{"compound": "Al,W-codoped polar orthorhombic HfO2 (Pca2₁) with 6.25% Al and 3.12% W on the cation sites", "system": "stress-free, one quasi-random Hf29Al2WO64 cell, single domain, axis 1 the long one and 3 along the polarization as counted from fluorite", "method": "PBEsol", "remark": "not checked against measurements", "thin-film piezoelectric coefficient d33,f along c, substrate-clamped [pm/V]": -4.29}
{"compound": "polar orthorhombic HfO2 (space group 29) with cation-site Y at 12.5% and compensating O vacancies on 3.12% of the O sublattice", "system": "(111) film at -2% biaxial strain, one quasi-random Hf28Y4O62 cell, single domain, axis 1 the long one and 3 along the polarization as counted from fluorite", "method": "r2SCAN", "remark": "not checked against measurements", "effective piezoelectric coefficient d33,f of a clamped film along the film normal [pm/V]": -2.32}
{"compound": "polar orthorhombic (Pca21) HfO2 with Ag on 6.25% of the cation sites and compensating vacancies on 4.69% of the O sites", "system": "stress-free, one quasi-random Hf30Ag2O61 cell, single domain, axis 1 the long one and 3 along the polarization as counted from fluorite", "method": "HSE06", "remark": "not checked against measurements", "thin-film piezoelectric coefficient d33,f along c, substrate-clamped [pm/V]": -1.42}
{"compound": "Ca-Ti co-doped wurtzite Al0.67Sc0.33N with 8.33% Ca and 8.33% Ti on the cation sites", "system": "stress-free, one quasi-random Al24Sc16Ti4Ca4N48 cell, single domain", "method": "r2SCAN", "remark": "the same calculation in r2SCAN+rVV10 missed its lab check; functionals disagree widely", "thin-film piezoelectric coefficient d33,f along c, substrate-clamped [pm/V]": 16.77}